First-principles data

A complex of B at the Ga position and Mn at the Ga position in wurtzite gallium(III) nitride (P6<sub>3</sub>mc) (defect charge -1, C1 point symmetry) was studied in PBEsol at r²SCAN's lattice, where its smallest bond length r(B–N) at the defect centre equals 1.592 angstrom.